Simulation summary

| Crystal | Symmetry | Theory | Remark | Enthalpy of mixing ΔH_mix from the R-3m end members Fr4HgP2 and Fr4HgAs2 [meV/atom] |
|---|---|---|---|---|
| Fr4HgAsP | P21/m | SCAN+rVV10 | doubtful: it includes the strain energy of another functional's geometry | 0.652 |